DFT results

1. LaScSe2 (R-3m), (11-20) surface, 11.9 Å film: mTASK density of electronic states g(E) within roughly 0.2 eV on either side of the Fermi level 0.400 states/eV per atom
2. hexagonal LaH3O3(0001) surface, d_slab = 7.6 Å: GW (G0W0 from PBEsol) (remark: doubtful) calculated electronic band gap 6.6 eV
3. In6GaSn2 (C2/m), (100) surface, 12.4 Å film: GGA-PBEsol work function 4.1 eV
4. PtPdSi (#129), In_Si, 1 out of 8: MS-B86bl substitution energy E_sub 0.6 eV
5. Mg3Y2Co2(1 0 0) surface (#65), d_slab = 9.3 Å: HSE density of electronic states g(E) within roughly 0.2 eV on either side of the Fermi level 0.472 states/eV per atom
6. Ag3CdBi8S15 (#1), two dopants in close proximity: GGA-PBEsol binding energy Eb of the defect pair (negative for attraction) 0.105 eV
7. SmLu3S8 (#1): TASK density of electronic states g(E) within roughly 0.4 eV on either side of the Fermi level 0.266 states/eV per atom, spin polarization near EF 71.14 %, maximum site-projected spin moment 5.136 μB
8. Y3Zn9Al2 (#12), Pb_Al, 1 out of 4: DFT-LDA density of electronic states g(E) within roughly 0.4 eV on either side of the Fermi level 0.458 states/eV per atom